Compound; Space group; Theory; Result
NiRuHf2; P4/mmm; LDA; mean atomic volume 15.6 A^3/atom
Si7Ge; I-42m; r2SCAN; "crystal density 2.739 g cm⁻³; average nearest-neighbor distance 2.359 Å; a-axis lattice constant 5.465 Å; lattice parameter c 10.93 Å; Ge-site bond length averaged over the 4 nearest neighbours 2.397 Å"
TlLi2PBr6; R-3; GAM; lowest optical-branch frequency at the BZ center (negative for an imaginary mode) -102.9 cm⁻¹
Ag3CuS2; R-3m; SCAN+rVV10; hole effective mass m_h* harmonically averaged over directions 0.485 m₀